DFT results

| Crystal | Case | Theory | Remark | Result |
|---|---|---|---|---|
| dissociation of Mo(NH3)F4* into MoF4* and NH3* on Mo/N-terminated β-Mo2N(001) | - | harmonic transition-state theory on optB88-vdW//rev-vdW-DF2 | the same calculation in rev-vdW-DF2 missed its lab check on barriers; the program warned about an electronic state; the barrier may be too low, as DFT didn't follow the whole path | log10 of the backward rate constant in site⁻¹ s⁻¹ at 300 °C and unit coverages 3.1 |
| the reaction HCl* → Cl* + H* on Al/Ni-terminated NiAl(110) precovered with 8.5 O per nm² | 0.94 nm² cell | harmonic transition-state theory on r²SCAN+rVV10//rev-vdW-DF2 | the same calculation in rev-vdW-DF2 missed its lab check on clean surfaces' barriers; the surface itself rearranges; the layer rearranges into a higher form than its reference, and a lower one may exist; the barrier may be too high, as the path starts above the reactants' lowest state | log10 of the backward rate constant in site⁻¹ s⁻¹ at 300 °C and unit coverages 1.7 |
| SiH3F(ads) → SiH3(ads) + F(ads) on the Ru(0001) surface | - | harmonic transition-state theory on RPBE//rev-vdW-DF2 | it probably has a faster way to split; only an estimate, as no saddle converged; a reactant or product has no intact minimum | log10 of the backward rate constant in site⁻¹ s⁻¹ at 300 °C and unit coverages 7.8 |
| Ni(CO)4_ads → Ni(CO)3_ads + CO_ads on the Ni/Si-terminated (111) face of NiSi (areal density of preadsorbed Si = 5.2 nm⁻²) | 1.16 nm² cell | harmonic transition-state theory on rev-vdW-DF2 | this method missed its lab check on clean surfaces' barriers; the barrier may be far too high, as the top wasn't joined to the reactant; no saddle, as the path falls straight to the products | log10 of the backward rate constant in site⁻¹ s⁻¹ at 300 °C and unit coverages 2.2; log₁₀ of the surface reaction probability per collision from the gas phase at 300 °C -2.9 |
| reaction HCOOH* + F* → HCOO* + HF* on the Ir(211) surface | - | harmonic transition-state theory on rev-vdW-DF2 | this method missed its lab check on barriers; a lower minimum than the products' lies just after the saddle; the saddle is mainly another motion than the bond's breaking | log10 of the backward rate constant in site⁻¹ s⁻¹ at 300 °C and unit coverages 8.2 |
| reaction Cu(CH3N(CH3)CH2CH(CH2)O)(dmap)* → Cu(dmap)* + CH3N(CH3)CH2CH(CH2)O* on Al-terminated θ-CuAl2(001) | dmap: 1-dimethylamino-2-propoxide | harmonic transition-state theory on optB88-vdW//rev-vdW-DF2 | the same calculation in rev-vdW-DF2 missed its lab check on barriers; the surface itself rearranges; the barrier may be too low, as DFT didn't follow the whole path | log10 of the backward rate constant in site⁻¹ s⁻¹ at 300 °C and unit coverages 0.7 |
| HCl* → Cl* + H* on N-precovered Mo(110) (8.0 N/nm²) | 1.12 nm² cell | harmonic transition-state theory on rev-vdW-DF2 | this method missed its lab check on clean surfaces' barriers | log10 of the backward rate constant in site⁻¹ s⁻¹ at 300 °C and unit coverages -0.9 |
| the reaction SiClN(CH3)2* → N(CH3)2* + SiCl* on Sc/Si-terminated ScSi(010) (axes c < a < b) | - | harmonic transition-state theory on optB88-vdW//rev-vdW-DF2 | the same calculation in rev-vdW-DF2 missed its lab check on barriers; a bond is so stretched that an adsorbate may be little more than its pieces; a reactant or product has no intact minimum; further bonds break past the saddle | log10 of the backward rate constant in site⁻¹ s⁻¹ at 300 °C and unit coverages -0.8 |
| the reaction SiClI3* → SiClI2* + I* on Si-terminated CoSi2(111) | - | harmonic transition-state theory on RPBE//rev-vdW-DF2 | - | log10 of the backward rate constant in site⁻¹ s⁻¹ at 300 °C and unit coverages -0.1; log₁₀ of the surface reaction probability per collision from the gas phase at 300 °C -11.8 |
| the reaction H2* → 2 H* on Rh(111) precovered with 3.0 PF3 per nm² | 1.01 nm² cell | harmonic transition-state theory on RPBE//rev-vdW-DF2 | - | log10 of the backward rate constant in site⁻¹ s⁻¹ at 300 °C and unit coverages 9.8; log10 of the reactive sticking coefficient at 300 °C, neglecting site blocking by the layer -0.1 |
| surface reaction Al(CH3)2Cl_ads → Al(CH3)Cl_ads + CH3_ads over Ni(111) | - | harmonic transition-state theory on optB88-vdW//rev-vdW-DF2 | the same calculation in rev-vdW-DF2 missed its lab check on barriers; it probably has a faster way to split | log10 of the backward rate constant in site⁻¹ s⁻¹ at 300 °C and unit coverages 8.5; log₁₀ of the surface reaction probability per collision from the gas phase at 300 °C 0.0 |
| reaction NH3* + Cl* → NH2* + HCl* on the Al/Ir-terminated IrAl(110) surface | - | harmonic transition-state theory on RPBE//rev-vdW-DF2 | - | log10 of the backward rate constant in site⁻¹ s⁻¹ at 300 °C and unit coverages 7.8 |
| surface reaction SiI4(ad) → SiI3(ad) + I(ad) on the Si termination of tetragonal MoSi2(112) in the presence of preadsorbed Si (7.3 atoms per nm²) | 1.24 nm² cell | harmonic transition-state theory on RPBE//rev-vdW-DF2 | the surface itself rearranges; the layer rearranges into a lower form than its reference; the search may have missed a lower arrangement of the layer | log10 of the backward rate constant in site⁻¹ s⁻¹ at 300 °C and unit coverages -2.5 |
| the reaction CHNH2* → CNH2* + H* on Si-terminated tetragonal WSi2(112) | - | harmonic transition-state theory on RPBE//rev-vdW-DF2 | - | log10 of the backward rate constant in site⁻¹ s⁻¹ at 300 °C and unit coverages 3.4 |
| the reaction HfCl2* → HfCl* + Cl* on Hf/N-terminated HfN(100) | - | harmonic transition-state theory on r²SCAN+rVV10//rev-vdW-DF2 | the same calculation in rev-vdW-DF2 missed its lab check on barriers; the program warned about an electronic state | log10 of the backward rate constant in site⁻¹ s⁻¹ at 300 °C and unit coverages 7.6 |
| the reaction Nb(CO)2* → Nb(CO)* + CO* on Si-terminated NbSi2(10-12) | - | harmonic transition-state theory on optB88-vdW//rev-vdW-DF2 | the same calculation in rev-vdW-DF2 missed its lab check on barriers; the surface itself rearranges; the barrier may be too low, as DFT didn't follow the whole path | log10 of the backward rate constant in site⁻¹ s⁻¹ at 300 °C and unit coverages 7.0 |